According to r²SCAN, θ-CuAl₂ with Sn substituted on Al sites at the (112)[11̄0] symmetric tilt grain boundary (most open Al substitutional site, solute coverage 1/0.83 nm⁻²) (remark: not checked against measurements) has an energy of the segregated solute minus that of the solute on a substitutional site in bulk CuAl₂ of -0.29 eV.